DFT results

## Si (silicon) (Fd3̄m, no. 227), K interstitial at the interstitial-type Frank partial dislocation, Burgers vector 1/3⟨111⟩, line along ⟨110⟩, fault plane (111), core structure: 5/7 ring, with every atom fourfold, one defect per 15.4 Å of line
dielectric-dependent r2SCAN hybrid on r2SCAN geometries results
remark: the same calculation in r2SCAN missed its lab check
binding energy to the dislocation (positive if they attract, Fermi level at mid-gap, charge 0 at the core and +1 in the bulk): 2.98 eV

## SiC (silicon carbide) (P6₃mc, no. 186), substitutional B on the Si site at the Si-core 90° Shockley partial in the basal plane, 4H polytype, Burgers vector 1/3⟨1-100⟩, line along ⟨11-20⟩, glide plane (0001), core structure: glide set, with the double-period reconstruction, one defect per 12.3 Å of line
r2SCAN results
remark: this method missed its lab check in Si
binding energy to the dislocation (positive if they attract, Fermi level at mid-gap, charge +1 at the core and -1 in the bulk): 0.80 eV
binding energy to the dislocation (positive if they attract, charge 0): 1.94 eV
binding energy to the dislocation (positive if they attract, charge -1): 0.61 eV

## Mo (molybdenum) (Im3̄m, no. 229), B on an interstitial site at the 1/2⟨111⟩ dislocation of screw character, Burgers vector 1/2⟨111⟩, line along ⟨111⟩, one defect per 8.1 Å of line
r2SCAN on PBEsol geometries results
remark: this method missed its lab check in other metals
binding energy to the dislocation (positive if they attract): 1.81 eV

## W (Im-3m), interstitial S at the 1/2⟨111⟩ screw dislocation, Burgers vector 1/2⟨111⟩, line along ⟨111⟩, one defect per 8.2 Å of line
PBEsol results
remark: the same calculation in r2SCAN missed its lab check
binding energy to the dislocation (positive if they attract): 4.56 eV

## Ru (ruthenium) (P6₃/mmc, no. 194), interstitial ruthenium at the prism-plane ⟨a⟩-type edge dislocation, Burgers vector 1/3⟨11-20⟩, line along [0001], glide plane (1-100), one defect per 8.5 Å of line
r2SCAN on PBEsol geometries results
remark: this method missed its lab check in other metals; may not be converged with the cell's size
binding energy to the dislocation (positive if they attract): 8.31 eV

## Rh (Fm-3m), Co on Rh's site at the 1/2⟨110⟩ edge dislocation, Burgers vector 1/2⟨110⟩, line along ⟨112⟩, glide plane (111), one defect per 9.3 Å of line
r2SCAN on PBEsol geometries results
remark: this method missed its lab check in other metals; relaxed with another moment than this method's
binding energy to the dislocation (positive if they attract): 0.29 eV

## Nb (niobium) (Im3̄m, no. 229), Mn solute substituting for Nb at the screw dislocation with Burgers vector 1/2⟨111⟩, Burgers vector 1/2⟨111⟩, line along ⟨111⟩, one defect per 8.5 Å of line
PBEsol results
remark: the same calculation in r2SCAN missed its lab check in other metals; only the best place tried, as it's hardly bound or is repelled
binding energy to the dislocation (positive if they attract): 0.00 eV

## GaAs (gallium arsenide) (F4̄3m, no. 216), gallium on the arsenic sublattice at the As-core 90° Shockley partial dislocation, Burgers vector 1/6⟨112⟩, line along ⟨110⟩, glide plane (111), core structure: glide set, with the double-period reconstruction, one defect per 16.0 Å of line
r2SCAN results
remark: this method missed its lab check in Si; includes the potential of a charged line, which depends on the cell
binding energy to the dislocation (positive if they attract, Fermi level 0.2 eV above the valence band): 1.67 eV
binding energy to the dislocation (positive if they attract, Fermi level 0.82 eV above the valence band): 1.87 eV